crystal & symmetry & functional & computed bandgap energy [eV] \\
\hline
Al2H3F3 & R-3, rhombohedral & HSE06 & 4.6 \\